Simulation summary

- K3PaSe4 [Cmcm, #63]: r2SCAN+rVV10 density ρ 4.37 g cm⁻³, energy above the convex hull of competing phases 131 meV atom⁻¹, E_coh per atom 4.04 eV atom⁻¹
- Cs4Sb2Br3Cl9 [Amm2, #38]: HSEsol E_f -1.43 eV atom⁻¹
- LuCrF5 [P4/mmm]: r2SCAN calculated Eg (direct) 3.28 eV
- TaV2B6 [P6/mmm, #191]: r2SCAN G 240.7 GPa, modulus of elasticity in tension 570 GPa
- Sn2TaO2F5 [P-1, #2], no spin: r2SCAN+rVV10 calculated E_gap 2.92 eV
- GdTe2 [Immm]: r2SCAN density ρ 7.22 g cm⁻³, energy above the convex hull of competing phases 26 meV atom⁻¹, E_coh per atom 4.22 eV atom⁻¹, N(EF) 0.32 per eV per atom
- Cs2Ta3I5Cl4 [C2/m, #12]: rev-vdW-DF2 V/N 35.0 Å³/atom
- Tl2Cu2ZrS4 [P42/mcm]: r2SCAN+rVV10 V/N 22.6 Å³/atom